With PBEsol, we obtain for the Ru_{Ti} defect in C54-titanium disilicide (remark: not checked against measurements) a ΔE_f at a hydrostatic volume change ΔV/V_0 = -1.5% of -79 meV, a ΔE_f at a hydrostatic volume change ΔV/V_0 = +1.5% of 78 meV, a ΔE_f at -2% biaxial strain in the (001) plane of -219 meV, a ΔE_f at +2% biaxial strain in the (001) plane of 154 meV, a change in defect formation energy at -1% strain under uniaxial stress along [100] of -51 meV and a change in defect formation energy at +1% strain under uniaxial stress along [100] of 45 meV.
With one-shot HSE06 on r²SCAN+rVV10 orbitals and geometries, we obtain for a free-standing (001) slab of polar orthorhombic (Pca21) HfO2 with 4 cation layers (spontaneous polarization along c, positive termination gains 1 F⁻ and negative termination has 1 O swapped for F, both per 26 Å²) (remark: not checked against measurements; rough, as the bare film leaves this phase) a reaction energy per pair of surface charges added to the bare film, consuming HF and releasing H2O (negative = favorable) of -1.226 eV.